Computed values

Within r2SCAN+D4, Ga4SiO8 (C2/m) ((001) in-plane biaxial strain of +1.5%) is found to have a mean electronic dielectric constant ε∞ of 3.501 and an orientationally averaged refractive index in the long-wavelength limit of 1.871.
LaBiO2S (I4mm) was studied in PBEsol (remark: without LO-TO splitting), where its top zone-centre optical mode equals 452 cm^-1.
Within BEEF-vdW, Ru2Pt3 (R-3m) ((0001) plane strained biaxially by +2.4%, remaining dimensions unchanged) is found to have a density of states within about 0.2 eV of the Fermi energy of 1.250 states/eV per atom, a strain energy of 30.39 meV per atom and an avg. in-plane stress (+ = tension) of 12.49 GPa.
Within PET-MAD-S 1.6 (machine-learned potential), Ga4AlN3Sb2 (R3m) is found to have a ΔHf of -0.4 eV/atom.